First-principles data

r2SCAN+rVV10 gives Rb2SnSbH (P21/m) a nearest neighbours (Sn–H) of 1.84 Å, a nearest neighbours (Rb–H) of 2.79 Å and a nearest neighbours (Sn–Sb) of 2.91 Å. DFT-r2SCAN gives La2CoAgGa (P21/m) a mean spins with what they induce (Co) of 0.80 μB.